Calculated properties

## N on Si's site near the interface of pseudomorphic Si0.75Ge0.25 on Si(001), 2.4 Å from interface 1 into the Si, bonded to 4 Si atoms
HSE06 hybrid DFT results
remark: one site in one model; this method missed its lab check
optical (vertical) defect level for charge 0 → -1, referenced to the valence band edge of Si0.75Ge0.25: 0.81 eV
relaxation energy after the vertical transition from charge 0 to -1: 0.19 eV
optical (vertical) defect level for charge -1 → 0, referenced to the valence band edge of Si0.75Ge0.25: 0.34 eV
relaxation energy after the vertical transition from charge -1 to 0: 0.28 eV
ΔQ = (Σ m_i ΔR_i²)^½ between charge states 0 and -1: 2.2 amu^½ Å